| compound | symmetry | theory | remark | net spin moment [μB per atom] |
|---|---|---|---|---|
| intermetallic Fe6Sn | R-3m, rhombohedral | r²SCAN | - | 2.2 |
| niobium molybdenum oxide (Nb2MoO7) | C2/c, monoclinic | r2SCAN+rVV10 | the magnetic order is undecided | 0.2 |
| intermetallic TiCr2Ir3 | P6_3/mmc, hexagonal | r²SCAN | - | 0.0 |
| calcium aluminum carbide (CaAlC2) | P-31m, trigonal | r2SCAN+rVV10 | the magnetic order is undecided | 0.0 |
| Ti2SiO6 | Pnma, orthorhombic | r²SCAN | - | 0.0 |
| intermetallic Ru3Rh | Pm-3m, cubic | r²SCAN | - | 0.0 |
| manganese nickel beryllium silicide (MnNi6Be3Si2) | P4/nmm, tetragonal | revTPSS | the magnetic order is undecided | 0.4 |
| Ti3MnO | Pm-3m | r²SCAN | - | 0.4 |
| iron hafnium selenide (Fe2HfSe4) | P-1, triclinic | r2SCAN+rVV10 | - | 0.0 |
| titanium tantalum nitride (TiTaN3) | Pnma, orthorhombic | r²SCAN | - | 0.0 |
| zirconium manganese ruthenium oxide (Zr8MnRu3O2) | R-3m, rhombohedral | r²SCAN | - | 0.0 |
| V5Mn4C2 | I4/mmm | GGA-PBEsol | the magnetic order is undecided | 0.1 |
| Cu2RuWO6 | P-1 | r²SCAN | - | 0.0 |
| SnGeO | P2_1/m, monoclinic | r2SCAN+rVV10 | - | 0.0 |
| actinium iron aluminum oxide (Ac2FeAlO6) | R-3, rhombohedral | r2SCAN+U | - | 0.0 |
| intermetallic NbMn4Al8 | I4/mmm, tetragonal | r²SCAN | - | 0.8 |
| MnAlF7 | P21/c | r2SCAN+U | the magnetic order is undecided | 0.3 |
| Tc7SiO24 | R-3 | r²SCAN | - | 0.0 |
| bismuth telluride (Bi3Te4) | R-3m, rhombohedral | r2SCAN+rVV10 | - | 0.0 |
| barium bismuth vanadium oxide (BaBiVO5) | P1, triclinic | r2SCAN+rVV10 | - | 0.0 |
| ThCuAsSe | P-3m1, trigonal | r²SCAN | - | 0.0 |
| intermetallic CaTa2Ni4 | I4/mmm, tetragonal | r²SCAN | - | 0.0 |
| ordered Fe2AlGe0.5Si0.5 | P4/mmm, tetragonal | r²SCAN | the magnetic order is undecided | 0.1 |
| calcium iron carbide (CaFeC2) | Amm2, orthorhombic | r²SCAN | - | 0.0 |
| tin technetium oxide (SnTcO4) | I4_1md, tetragonal | HSE | - | 0.0 |
| barium cobalt nitride (BaCo4N2) | C2/m, monoclinic | r²SCAN | the magnetic order is undecided | 1.1 |
| SbB2O3F3 | P-1, triclinic | r2SCAN+rVV10 | - | 0.0 |
| copper mercury fluoride (CuHgF7) | P2_1, monoclinic | SCAN | - | 0.0 |
| intermetallic Sc4MnNi | F-43m, cubic | r²SCAN | - | 0.0 |
| Ba3Fe4Zn2As4P2 | I4mm, tetragonal | r²SCAN | - | 0.0 |
| Mo2Mn3Si | P63/mmc | r2SCAN+rVV10 | - | 0.0 |
| Ni2BeSi2 | P-3m1 | r²SCAN | - | 0.0 |